Q: What does DFT-LDA give for the Te(Br) defect in BiBr3 (P-31m, #162) (8.33% Te)?
A: The total spin magnetic moment of the cell is 1 μ_B and the maximum atom-resolved spin moment is 0.677 μ_B.

Task: estimate the revPBE result for the v(Mg)^{0} defect (site 1 of 4) in MgS (P63mc, #186) (48-atom cell).
Answer: total spin magnetic moment of the cell 1.989 μ_B and maximum atom-resolved spin moment 0.289 μ_B

Q: What does DFT (r2SCAN) give for Si substituting for P in Li2PNO2 (Cmc21) (1 in 6)?
A: The total spin magnetic moment of the cell is 1 μ_B and the maximum atom-resolved spin moment is 0.438 μ_B.

Task: estimate the DFT (PBEsol) result for the N(i)^{0} defect in B1 AlN (32-atom cell).
Answer: total spin magnetic moment of the cell 1 μ_B and maximum atom-resolved spin moment 0.261 μ_B

Q: What does DFT (PBE) give for the Cr(Co) defect in CoNiF4 (Cmmm, #65) (1 in 4)?
A: The total spin magnetic moment of the cell is 4.571 μ_B.

Q: What does DFT (PBEsol) give for the Sb(Se) defect in YSeH (P-6m2, #187) (1 in 8) (remark: doubtful: the moment doesn't fit the electron count, so bands are partly filled on this k-mesh)?
A: The total spin magnetic moment of the cell is 0.772 μ_B and the maximum atom-resolved spin moment is 0.495 μ_B.

Q: What does DFT (PBE) give for the S(N) defect in willemite-II Si3N4 (1 in 16) (remark: doubtful)?
A: The total spin magnetic moment of the cell is 0.481 μ_B and the maximum atom-resolved spin moment is 0.017 μ_B.

Q: What does DFT (PBEsol) give for Ca substituting for Lu in YLuO3 (P-3m1) (1 in 6) (remark: doubtful: a missing or small moment may come from starting with too little spin, or none)?
A: The total spin magnetic moment of the cell is 0.001 μ_B and the maximum atom-resolved spin moment is 0.000 μ_B.

Task: estimate the DFT (r2SCAN) result for a neutral As vacancy (next to 1 Ga and 3 In) in In2GaAlAs4 (R3m) (32-atom cell) (remark: doubtful).
Answer: total spin magnetic moment of the cell 0.925 μ_B

Q: What does DFT-LDA give for the Y(Ag)^{0} defect in Cs2AgYF6 (Fm-3m, #225) (40-atom cell) (remark: doubtful)?
A: The total spin magnetic moment of the cell is 0.250 μ_B and the maximum atom-resolved spin moment is 0.072 μ_B.

Q: What does DFT (r2SCAN) give for the N(O) defect (site 8 of 8) in VS2O8 (R3, #146) (1 in 24)?
A: The total spin magnetic moment of the cell is 2 μ_B and the maximum atom-resolved spin moment is 0.829 μ_B.

Task: estimate the DFT (r2SCAN) result for the Pb(Al) defect (site 2 of 2) in Al2B3N5 (R3m, #160) (1 in 8).
Answer: total spin magnetic moment of the cell 1.002 μ_B and maximum atom-resolved spin moment 0.283 μ_B

Q: What does DFT-LDA give for the Sc(Hf) defect in HfS3 (P21/m, #11) (under +1.5% of biaxial strain in the (001) plane, 1 in 8) (remark: doubtful)?
A: The total spin magnetic moment of the cell is 0.001 μ_B and the maximum atom-resolved spin moment is 0.000 μ_B.

Task: estimate the DFT (PBE) result for the La(Sr) defect in tausonite (SrTiO3) (1 in 8) (remark: doubtful).
Answer: total spin magnetic moment of the cell 0.132 μ_B and maximum atom-resolved spin moment 0.013 μ_B

Task: estimate the DFT-LDA result for the v(Li)^{0} defect (14-fold site) in α-LiH2N (I-4, #82) (32-atom cell).
Answer: total spin magnetic moment of the cell 1 μ_B and maximum atom-resolved spin moment 0.096 μ_B

Task: estimate the DFT (PBEsol) result for the Cd(Li) defect in NaLiTaNbO6 (R3, #146) (1 in 4).
Answer: total spin magnetic moment of the cell 0.972 μ_B and maximum atom-resolved spin moment 0.149 μ_B